Simulation summary

Within GGA-PBE, SrAl2ZrO6 (space group I-42m) is found to have a conduction-band effective mass of 1.20 mₑ.
Within GGA-PBEsol, Mo2Co2Ni (space group I4/mmm) (+2.25% biaxial strain in the (110) plane, other dimensions held) is found to have a magnetic moment of 0.57 μB per atom.
LiScF4 (space group R-3m) (+4.5% shear strain between [0001] and [1-100]) was studied in vdW-DF2, where its computed band gap equals 5.46 eV.
Within GGA-PBE, ordered Ta$_{0.5}$Nb$_{0.5}$W (space group P2/m) ([010] axis strained uniaxially by -1.5%) is found to have a longest Ta–X distance (X = first-shell neighbor) of 2.827 Å and an avg. transverse strain ε$_{T}$ of 0.566 %.
Within GGA-PBEsol, 2H-ScCuO2 (space group P63/mmc) (-1.2% biaxial strain in the (10-10) plane) is found to have a wavenumber of the lowest-lying optical phonon at the Brillouin zone centre (negative if imaginary) of 41.15 1/cm.
In2AlSb3 (space group P3m1) was studied in r²SCAN, where its Debye temperature derived from elastic moduli equals 228.3 K.
Within PET-OMat-S (machine-learned potential), cristobalite-type BPO4 (space group I-4) (-2% biaxial strain in the (001) plane) is found to have a strain energy per atom of 2.532 meV atom⁻¹ and an avg. in-plane stress (+ = tension) of -1.855 GPa.
Within GW (G0W0@PBE), SnGe3SSe3 (space group Pm) (+1.2% uniaxial strain along [010]) is found to have a computed band gap of 0.97 eV.